[DFT-HSE06] zinc-blende CdTe (F-43m), Cl on Te's site next to a vacancy of Cd: metastable (+1/0) thermodynamic transition level above the valence band edge = 0.44 eV, metastable (+1/0) thermodynamic transition level below the conduction band edge = 1.07 eV, metastable (0/−1) thermodynamic transition level above the valence band edge = 0.20 eV, metastable (0/−1) thermodynamic transition level below the conduction band edge = 1.31 eV
[DFT-r2SCAN] Gd2Mo2C3 (C2/m), (001) facet, terminated by Mo over C: Gd magnetic moment (topmost sites, within atomic spheres) = 7.00 μB